Simulation summary

Task: estimate the r2SCAN result for an ordered alloy with Mg on 1 of 8 In sites in InP [F-43m] (neutral In7MgP8 cell of symmetry F-43m, in shear on (111) along [11-2], other stresses relaxed).
Answer: interatomic distance of the most elongated In-P neighbor pair at 17.5% applied shear strain 2.595 angstrom, interatomic distance of the most elongated In-P neighbor pair at 21% applied shear strain 2.603 angstrom, interatomic distance of the most elongated In-P neighbor pair at 24.5% applied shear strain 2.611 angstrom, interatomic distance of the most elongated In-P neighbor pair at 28% applied shear strain 2.622 angstrom, interatomic distance of the most elongated In-P neighbor pair at 31.5% applied shear strain 2.634 angstrom and interatomic distance of the most elongated In-P neighbor pair at 35% applied shear strain 2.648 angstrom